First-principles data

[rev-vdW-DF2] MoO(OH) adsorbate on Mo(321) (remark: this method missed its lab check): formation energy E_f with respect to solid molybdenum and gaseous H2O and H2 = -2.82 eV
[B3LYP-D4/C-PCM with no outer waters] [Hf(C6H6O7)(H2O)5]²⁺(aq), dodecahedral, singlet, ligand bound by 1 alcohol OH and 2 carboxyl O, protonated at carboxyl O and coordinated alcohol O; ligand, in any protonation state: citrate: largest harmonic vibrational wave number ν̃ = 3824 cm-1
[r2SCAN+rVV10] clean (0001) surface of ruthenium, reaction Ru(tmm)(CO)3 → C7H5O3Ru* + H* (by C-H scission; Ru(tmm)(CO)3 = tricarbonyl(trimethylenemethane)ruthenium) at a full inhibitor layer of 3-hexyne (bound by hexyne → C6H9* + ½ H2; 3.2 per nm²), less one molecule per cell,, cell footprint 1.57 nm²: transition-state C–H distance (reacting atoms) = 1.55 angstrom, transition-state H–Ru distance (reacting atoms) = 1.66 angstrom, transition-state C–Ru distance (reacting atoms) = 2.11 angstrom
[RPBE] single tungsten adatom on two pseudomorphic layers of Ta on W(110) (remark: the same calculation in r2SCAN+rVV10 missed its lab check on metal adatoms; the added element's arrangement is assumed): E_ads (vs. isolated atom, negative = bound) = -5.666 eV
[PBE0-D3(BJ)//ωB97X-D3(BJ)] reactant complex for gas-phase abstraction from Ga(CH3)3 by atomic chlorine to give Ga(CH2)(CH3)2 and HCl, doublet spin state (remark: not checked against measurements): H_rel (298 K, separated reactants as zero) = -173.7 kJ/mol
[a mean-field microkinetic model on optB88-vdW//rev-vdW-DF2 (worse than guessing on published processes)] thermal-mode ALD of NiSi, step 1 NiCl2, step 2 SiH4, on the NiSi(111) growth surface with both Ni and Si in the terminating layer, doses: 10 Pa for 2 s then 100 Pa for 10 s, with 5 s purges (remark: this model missed its lab check; growth from the precursor alone may be false; some by-products' volatility is assumed; self-limited growth; the amount may depend on the film's assumed reach; the cycles swing, perhaps falsely, and their mean is taken): net Ni atom uptake per ALD cycle at 200 °C = 7.0 atoms/nm², net Si atom uptake per ALD cycle at 200 °C = 5.6 atoms/nm²
[DFT (r2SCAN)] amorphous In-Ga-Zn oxide (In:Ga:Zn = 3:1:1), O atom (bonded to 1 In, 2 Ga and 1 Zn; 3.68 Å from the defect) at an O vacancy holding one H (charge -1; as H on metal; the missing O was bonded to 2 In and 1 Zn; nearest metals In at 1.6 Å, In at 2.1 Å, In at 2.2 Å, Zn at 2.6 Å and Zn at 3.1 Å) (remark: not checked against measurements; a learned potential made the glass; it may ionize in a larger cell; metals trap two of the electrons, and in HSE06 such forms are almost never as stable as charge +1; without the cell's charged background, about 0.2 eV higher per unit of positive charge; with the core hole its sign may differ): ΔE_B(O 1s, initial state) with respect to the pristine-film O average = 0.16 eV, O 1s binding energy shift in the initial-state approximation, relative to the same atom without the defect = 0.02 eV
[r2SCAN+rVV10] isolated slab with 12 metal-atom layers built from bulk ferroelectric Pca21 Hf0.5Zr0.5O2 in the (011) orientation, P ∥ c, alternating Hf/Zr planes, 3 H2O(ads) per face and 1 H⁺ moved (P+ face → P− face) per 37 Å² (remark: not checked against measurements): mean cation q_Bader (cation layer 7 from the +P face) = 2.67 e, mean cation q_Bader (cation layer 8 from the +P face) = 2.67 e, mean cation q_Bader (cation layer 9 from the +P face) = 2.67 e, mean cation q_Bader (cation layer 10 from the +P face) = 2.67 e, mean cation q_Bader (cation layer 11 from the +P face) = 2.68 e, mean cation q_Bader (cation layer 12 from the +P face) = 2.66 e